DFT results

amorphous InGaZnO$_{4}$ (a-InGaZnO$_{4}$), In atom (neighbours O at 1.99, 2.02, 2.07 and 2.23 Å; nearest metal Zn at 2.97 Å; 2.47 Å from the defect) at an O vacancy (charge +2; the missing O was bonded to 1 In, 1 Ga and 1 Zn; nearest metals Ga at 2.1 Å, Zn at 2.1 Å, In at 2.5 Å, Ga at 3.0 Å and Zn at 3.4 Å) by r2SCAN (remark: such values missed their lab check, which had only other elements; a learned potential made the glass) → ¹¹⁵In quadrupole coupling C_Q (eQV_zz/h) 386 MHz, EFG tensor asymmetry 0.87